With r2SCAN+rVV10, we obtain for a loss peak (mostly the O-H stretch of weakly hydrogen-bonded OH bonded to Si) in the infrared difference spectrum (after less before, reacting groups only, field normal to the surface, 20 cm-1 line width) of the step O-Ru(C5H5)* + HCOOH → O-Ru(O2CH)* + CpH (earlier: RuCp2 binds at O-H and loses Cp as CpH) on α-cristobalite SiO2(101) surface with 4.9 single silanol groups per nm² (supercell cross-section 1.6 nm²) (remark: such values missed their lab check in r2SCAN+rVV10; the product may have lower forms) a harmonic frequency ω of 3681 cm^-1.
Calculations on the reaction Hf-O + H2 → Hf-H + H-O of one molecule with one Hf-O bond in amorphous HfAl2O5 (at one 2.11 Å bond picked as typical, with the attacked Hf bonded to 8 O, and the leaving O to 2 Al and 1 Hf at angles of 106° and 113° to the bond) with transition-state theory on r2SCAN+rVV10 (remark: not checked against measurements; a learned potential made the glass; other bonds change too; the search is unsure in glasses with a metal; the attacked bond doesn't fully break; no tunnelling or back reaction) yield a log₁₀ k (k in s⁻¹, from the reactant complex, 400 °C) of 5.8, a log10(r/s⁻¹) for the per-bond rate r at 400 °C and an equilibrium gas pressure of 1 bar of -12.8, a log₁₀ k (k in s⁻¹, from the reactant complex, 900 °C) of 8.7 and a log10(r/s⁻¹) for the per-bond rate r at 900 °C and an equilibrium gas pressure of 1 bar of -4.8.